crystal; space group; theory; remark; mixing enthalpy with respect to R3c LiVF3 and R3c LiNbF3 [meV/atom]
VNbLi2F6; R3; GGA-PBEsol; doubtful: the cell and its end members may not have kept one structure; 107.1